Simulation summary

According to HSEsol, CsLiCdO$_{2}$ (P-1) has a mean electron effective mass of 0.34 m_e.
According to SCAN+rVV10, Sn$_{5}$STe$_{4}$ (C2/m) has a calculated gap between filled and empty levels of 0.000 eV.
According to PBEsol, the (11-20) face of CoAg$_{3}$Al$_{3}$ (R3m) (4.3 Å film) has a net magnetic moment of 0.18 μB/atom.
According to r2SCAN, an In dopant on a Zn site in BaLa$_{2}$ZnS$_{5}$ (I4/mcm) (1 in 4) has a lattice constant a of 8.021 Å, a lattice constant c of 13.83 Å, a mean distance from the doped site to its 4 nearest neighbours of 2.401 Å and a change in volume per atom of 1.419 %.
At the PBEsol level, a neutral S vacancy (site 2 of 3) in MgCd$_{4}$S$_{5}$ (I-4m2) (30-atom cell) shows a calculated widest gap near the Fermi level of 1.524 eV and a calculated gap between filled and empty levels of 1.524 eV.
According to HSE03, a Cu dopant on an Ir site in rutile IrO$_{2}$ (1 in 16) (remark: doubtful: the run may have ended in a false, metastable or unconverged electronic or spin state) has a net spin moment of the cell of 2.403 μB.
According to HSE06, a Cd dopant on a Zn site in La$_{4}$Pt$_{3}$Zn (Pmm2) (1 in 4) has a substitution energy of 0.21 eV.
At the r2SCAN level, the (0 1 0) face of BaSi (Pnma) (8.1 Å film) shows a work function of 2.57 eV.
According to r2SCAN, a (110) film of PtAg (about 8 Å thick ({100} on the underlying cubic axes), with Au for the outermost Ag) has a work function of 5.32 eV.
According to r2SCAN, Cd substituting for In in Zn2InPN4 (Pmn21) (1 in 4) has a lattice constant a of 6.409 Å, a lattice constant b of 5.498 Å, a lattice constant c of 5.240 Å, a mean distance from the doped site to its 4 nearest neighbours of 2.237 Å and a change in volume per atom of 0.280 %.
According to BEEF-vdW, a neutral La vacancy in LaRh$_{3}$Ga$_{2}$ (P6/mmm) (36-atom cell) has a density of states within about 0.4 eV of the Fermi level of 0.492 states/eV per atom.
According to r2SCAN, TlMo$_{2}$O$_{2}$Cl$_{7}$ (P-1) has a largest spin moment on one atom of 0.850 μB.
According to r2SCAN+SOC, neutral Ge on the Pd site in SrPdRhGe$_{2}$ (P4/nmm) (30-atom cell) has a density of states within about 0.4 eV of the Fermi level of 0.358 states/eV per atom.
At the HSE06 level, a Sn dopant on an Al site (site 4 of 5) in InAl$_{5}$As$_{4}$Sb$_{2}$ (P3m1) (1 in 20) (remark: doubtful: it includes the strain energy of another functional's geometry) shows a substitution energy of 1.49 eV.
According to PET-OMat-S (machine-learned potential), Cu substituting for Ag in Ca2Pd2Ag (C2/m) (1 in 6) has a substitution energy of 0.19 eV.
According to PBEsol, Hf3TiNi2Si4 (Amm2) has a density of states within about 0.4 eV of the Fermi level of 0.449 states/eV per atom, a shear modulus (Hill average) of 102.5 GPa, a Young's modulus (Hill average) of 256.2 GPa, a highest zone-centre vibration of the computed cell of 478.2 cm⁻¹, an energy of mixing from Ti2NiSi2 and Hf2NiSi2 in the P4/mbm structure of 0.538 meV/atom and a Poisson's ratio (Hill average) of 0.250.
According to PBEsol, the (0 1 0) face of Sc$_{6}$Zn$_{5}$Sn (Cmmm) (14.2 Å film) has a density of states within about 0.2 eV of the Fermi level of 1.054 states/eV per atom.
At the HISS level, an Y dopant on a vanadium site in CV$_{2}$ (P-3m1) (1 in 18) shows a density of states within about 0.4 eV of the Fermi level of 0.344 states/eV per atom.
According to mBEEF, PtNiF2 (R-3m) has a net magnetic moment of 0.50 μB/atom.
At the PBEsol level, the (1 0 0) face of TiV$_{5}$ (Cmmm) (6.5 Å film) shows a work function of 4.87 eV.
At the PBEsol level, a thin (110)-oriented layer of Zr$_{3}$RhN (about 9 Å thick (on the ordered crystal's own axes)) shows a work function of 3.32 eV.
According to r2SCAN, Ni substituting for Cr (14-fold site) in Cr (Pm-3n) (1 in 32) has a substitution energy of 0.78 eV.
At the r2SCAN level, Ru$_{4}$Cu$_{3}$Al$_{7}$ (P4/mmm) shows a formation energy of -0.60 eV/atom.
According to HSE06, a Mn dopant on a Fe site (site 1 of 2) in Fe$_{6}$AlGe (P-6m2) (1 in 18) has a density of states within about 0.4 eV of the Fermi level of 0.330 states/eV per atom, a spin polarisation near the Fermi level of -26.36 %, a net spin moment of the cell of 50.27 μB and a largest spin moment on one atom of 3.687 μB.